DFT results

formula, space group, case, theory, density of states within about 0.2 eV of the Fermi level [states/eV per atom], spin polarisation near the Fermi level [%], largest spin moment on one atom [μB]
orthorhombic Fe3CoPd3, Imm2, fixed Fe3CoNi3 cell, GGA-PBEsol, 1.309, 1.73, 2.449